Calculated properties

- FeIr4Ni2Pd (space group Pm): DFT-LDA DOS within ~0.2 eV of E_F 1.476 states/eV per atom, spin polarization around the Fermi energy -4.94 %, maximum local spin moment 2.500 μ_B
- FeCo3Al2 (space group P4/mmm), +0.5% uniaxial strain along [001]: WC DOS within ~0.2 eV of E_F 0.376 states/eV per atom, maximum local spin moment 2.775 μ_B, E_MCA (positive: easy axis, negative: easy plane) 0.035 meV atom⁻¹, MAE per unit volume (positive for easy-axis anisotropy) 0.496 MJ/m³, μ_orb of the most magnetic element 0.065 μ_B, energy relative to the unstrained structure 0.148 meV atom⁻¹
- AuCu3-type YSn3 (space group Pm-3m): r2SCAN meta-GGA (remark: doubtful) DOS within ~0.2 eV of E_F 0.466 states/eV per atom
- NiAs-type AlAs, +1% strain applied along the [0001] axis: TPSS DOS within ~0.2 eV of E_F 0.222 states/eV per atom, ⟨v_F⟩ 5.980 10⁵ m/s, energy relative to the unstrained structure 0.411 meV atom⁻¹, uniaxial stress (tension positive) 1.071 GPa
- ZrPd8 (space group I4/mmm): OFR2 DOS within ~0.2 eV of E_F 0.952 states/eV per atom
- Ga2S2Te (space group Immm): TM DOS within ~0.2 eV of E_F 0.192 states/eV per atom
- MnGa2Al6 (space group P-62m): WC (remark: doubtful) DOS within ~0.2 eV of E_F 0.339 states/eV per atom
- Mg2Au2Ga (space group P4/mbm): DFT (PBEsol) DOS within ~0.2 eV of E_F 0.318 states/eV per atom, total-energy difference E − E_Immm 4.08 meV atom⁻¹
- Fe4PtPd (space group F-43m), ferromagnetic alignment: WC DOS within ~0.2 eV of E_F 0.783 states/eV per atom, maximum local spin moment 2.365 μ_B
- MoGeO2 (space group P3m1): DFT-LDA DOS within ~0.2 eV of E_F 0.351 states/eV per atom, ⟨v_F⟩ 5.893 10⁵ m/s
- Sc2FeGaC (space group P4/mmm): HISS DOS within ~0.2 eV of E_F 0.407 states/eV per atom
- Pt5InGe (space group P4/mmm), +1.5% biaxial strain parallel to (001): r2SCAN-L DOS within ~0.2 eV of E_F 0.518 states/eV per atom
- ZrPo (space group P6_3/mmc), +1% strain applied along the [1-100] axis: HSE06 hybrid DFT DOS within ~0.2 eV of E_F 0.272 states/eV per atom, energy relative to the unstrained structure 0.423 meV atom⁻¹, uniaxial stress (tension positive) 0.681 GPa
- ZrAgZn (space group P-62m), shear strain of +2.4% between the [0001] and [1-100] directions: DFT (PBEsol) DOS within ~0.2 eV of E_F 0.808 states/eV per atom, energy relative to the unstrained structure 1.344 meV atom⁻¹, shear stress component 1.082 GPa
- NbRh2Co (space group P4/mmm): HSE06 hybrid DFT DOS within ~0.2 eV of E_F 0.370 states/eV per atom, ⟨v_F⟩ 5.857 10⁵ m/s, G_Hill 161.2 GPa, polycrystalline Young's modulus (Hill) 404.9 GPa, elastic stiffness constant C11 435.8 GPa, elastic stiffness constant C12 186.0 GPa
- Ti4Ga3Al (space group Pmm2): r2SCAN+SOC DOS within ~0.2 eV of E_F 0.702 states/eV per atom
- MnS2 (space group P-3m1), +3.6% biaxial strain in the (0001) plane: DFT-LDA DOS within ~0.2 eV of E_F 0.695 states/eV per atom, ⟨v_F⟩ 2.618 10⁵ m/s, spin polarization around the Fermi energy -58.33 %, maximum local spin moment 2.471 μ_B, E_MCA (positive: easy axis, negative: easy plane) -0.058 meV atom⁻¹, MAE per unit volume (positive for easy-axis anisotropy) -0.592 MJ/m³ [lab value: unstrained MnS2 (Pa-3): ordered moment 5 μB (for Mn, 4.2 K)]
- Sn2SiGe2 (space group R3m): r2SCAN meta-GGA DOS within ~0.2 eV of E_F 0.073 states/eV per atom
- Al3S4 (space group P-43m): HISS DOS within ~0.2 eV of E_F 0.267 states/eV per atom
- Sr2Pd4As3 (space group I-4m2): DFT (PBEsol) DOS within ~0.2 eV of E_F 0.462 states/eV per atom
- CuSiP2 (space group I-42d), -3.6% uniaxial strain along [100]: r2SCAN meta-GGA DOS within ~0.2 eV of E_F 0.500 states/eV per atom, energy relative to the unstrained structure 0.189 meV atom⁻¹, uniaxial stress (tension positive) -0.494 GPa
- NbMoCu3Al3 (space group Pmm2), +1.2% strain applied along the [001] axis: DFT-LDA DOS within ~0.2 eV of E_F 0.571 states/eV per atom
- HfZrSbP (space group P-6m2): TM DOS within ~0.2 eV of E_F 0.216 states/eV per atom
- Nb2MoS2Se4 (space group P3m1), -1.2% strain applied along the [11-20] axis: rev-vdW-DF2 DOS within ~0.2 eV of E_F 0.609 states/eV per atom, energy relative to the unstrained structure 1.516 meV atom⁻¹, uniaxial stress (tension positive) -1.714 GPa
- W3Co2Al3 (space group P-62m), -2.4% biaxial strain parallel to (11-20): HISS DOS within ~0.2 eV of E_F 0.386 states/eV per atom, energy relative to the unstrained structure 15.27 meV atom⁻¹, average in-plane normal stress (+ tensile, − compressive) -6.970 GPa
- BaAlBr6 (space group Fm-3m), on the lattice of CaAlBr6: DFT-LDA DOS within ~0.2 eV of E_F 0.866 states/eV per atom
- Pt2ZnGe2 (space group P-3m1), pressure: 2 GPa: rev-vdW-DF2 DOS within ~0.2 eV of E_F 0.419 states/eV per atom
- Zn4Cu3 (space group I4/mmm), +1.5% uniaxial strain along [110]: DFT (PBEsol) DOS within ~0.2 eV of E_F 0.226 states/eV per atom, energy relative to the unstrained structure 1.421 meV atom⁻¹, uniaxial stress (tension positive) 2.408 GPa
- TaWN2 (space group P-6m2), -1.2% biaxial strain parallel to (0001): DFT-LDA DOS within ~0.2 eV of E_F 0.378 states/eV per atom, ⟨v_F⟩ 5.976 10⁵ m/s, energy relative to the unstrained structure 7.816 meV atom⁻¹, average in-plane normal stress (+ tensile, − compressive) -9.866 GPa
- Cu3Sn (space group I4/mmm): HISS DOS within ~0.2 eV of E_F 0.159 states/eV per atom, ⟨v_F⟩ 12.66 10⁵ m/s
- Li3Mg (space group Fm-3m), using the Li3Tl cell parameters: DFT-LDA DOS within ~0.2 eV of E_F 0.498 states/eV per atom, ⟨v_F⟩ 7.430 10⁵ m/s
- V2WMn2 (space group R-3m): DFT (PBEsol) DOS within ~0.2 eV of E_F 0.969 states/eV per atom, G_Hill 115.1 GPa, polycrystalline Young's modulus (Hill) 301.5 GPa, elastic stiffness constant C11 409.6 GPa, elastic stiffness constant C12 177.1 GPa, elastic stiffness constant C13 200.1 GPa